Computed values

compound & space group & case & functional & remark & result & experiment \\
\hline
hexagonal copper(II) sulfide (CuS) & P6$_{3}$mc & +1.2% equibiaxial strain in (0001) & DFT-PBEsol & - & lowest ω$_{opt}$(Γ) (< 0 if imaginary) 22.20 cm-1 & - \\
ZnCd3SSe2Te & Cm & +1% uniaxial strain along [010] & DFT (r2SCAN) & - & volume per atom 28 Å³/atom & - \\
Mg2Zn3Se2Te3 & R3m & - & PET-MAD-S 1.6 (machine-learned potential) & without LO-TO splitting & highest-frequency Γ mode without LO–TO splitting 305 cm-1 & - \\
trigonal Ge8 Pb1 Si3 & P3m1 & at 2 gigapascals & DFT (LDA) & - & volume per atom 22 Å³/atom & - \\
hexagonal Cs1 S2 Sc1 & P6$_{3}$/mmc & at 3 gigapascals & DFT (LDA) & - & volume per atom 23 Å³/atom & - \\
cubic Eu3 In1 O1 & Pm-3m & - & PBEsol+SOC & - & density of states within about 0.2 eV of the Fermi energy 3.150 states/eV per atom; maximum atom-resolved spin moment 6.538 μB; magnitude of the largest atomic orbital magnetic moment 0.443 μB & - \\
RhScBr6 & C2 & - & HSE06+D3 & - & crystal density 4.452 g/cm3; mean distance to the closest neighbouring atom 2.507 Å; lattice constant a 6.500 Å; cell parameter along the b axis 11.24 Å; lattice parameter c 6.736 Å; conventional unit cell angle β 108.0 degrees & - \\
tetragonal Al1 B2 N2 P1 & I-4m2 & - & DFT-PBEsol & - & S-wave velocity of the polycrystalline material 7.207 km s⁻¹; θ$_{D}$ from the mean sound velocity 1126 K & - \\
hexagonal Pt1 Si1 V1 & P6$_{3}$/mmc & - & DFT-PBEsol & - & magnetization M 0.1 μB/atom & - \\
Y5SbAs4 & Immm & - & hybrid DFT (HSE06) & - & calculated band-gap energy 0.0 eV & - \\
K3Ca2F7 & I4/mmm & - & hybrid DFT (HSE06) & - & calculated band-gap energy 8.1 eV & - \\
orthorhombic Hg1 Pb3 S2 Se2 & Pmm2 & - & DFT (r2SCAN) & - & enthalpy of formation -0.5 eV/atom & - \\
monoclinic Be1 Cd1 Se1 Te3 Zn2 & Pm & at 8 gigapascals & DFT-PBEsol & without LO-TO splitting & highest-frequency Γ mode without LO–TO splitting 538 cm-1 & - \\
hexagonal Cl2 F1 Y1 & P6$_{3}$/mmc & - & r2SCAN+D3(BJ) & - & volume per atom 21 Å³/atom & - \\
alpha-bismuth ferrite & - & uniaxially strained by -1% along [0001] & hybrid DFT (HSE06) & - & calculated minimum direct band gap 3.509 eV; maximum atom-resolved spin moment 4.065 μB & unstrained BiFeO3 (R3c): ordered moment 3.8 μB (for Fe, approximate) \\
orthorhombic Al1 Ga2 In1 P4 & Amm2 & - & DFT-PBEsol & - & volume per atom 21 Å³/atom & - \\